Calculated properties

crystal & system & theory & remark & N 1s core ionization energy (relative to the vacuum level of the surface with no adsorbate, calibrated using one experimental peak) [eV] & nitrogen 1s core-electron binding energy shift (ΔCEBE) from the same level in the substrate [eV] \\
\hline
β-Si3N4(0001) termination carrying 6.0 NH2 + 6.0 NH per nm² & N atom (in C12H29N3Ta; bonded to 2 C and Ta; one of 2 alike) of the adsorbed product of the step N-H* + Ta(NtBu)(NEt2)3 → N-Ta(NtBu)(NEt2)2* + HNEt2, surface coverage 0.67 nm⁻² & HSE06 ΔSCF on r2SCAN+rVV10 geometries & its lab check passed, but had no case like this; the product may have lower forms & 402.08 & 1.64 \\